compound & symmetry & system & functional & remark & static dielectric constant ε_0 \\
\hline
YInSe2 & R-3m & - & DFT (PBEsol) & doubtful & 27.8 \\
Ba₂CN₂Br₂ & C2/m & -1% biaxial strain parallel to (001) & DFT (PBEsol) & - & 8.1 \\
Ca₄AsSbO & I4mm & - & DFT (PBEsol) & doubtful & 22.3 \\
Sr2ZrTiN4 & P4mm & on the lattice of Ba2ZrTiN4 & DFT (r2SCAN) & doubtful: two programs disagree under PBEsol & 38.8 \\
Zn₂Ge₃O₈ & C2/m & - & DFT (PBEsol) & - & 11.8 \\
TiSnO₃ & P2₁/m & - & DFT (PBEsol) & - & 26.9 \\
TiZr₃O₈ & P4̄3m & +0.8% biaxial strain parallel to (001) & DFT (PBEsol) & - & 31.6 \\
CdInGaSe2Te2 & C2 & at 4 GPa & DFT (PBEsol) & doubtful & 12.8 \\
ZnSiSe3 & R-3 & - & DFT (r2SCAN) & - & 12.5 \\
Ag₃LiCs₂F₆ & C2 & - & DFT (r2SCAN) & - & 11.6 \\
BiSb₃Ge₂O₁₀ & P1 & - & DFT (r2SCAN) & - & 22.0 \\
InGa2Al2P5 & Imm2 & - & DFT (PBEsol) & - & 12.0 \\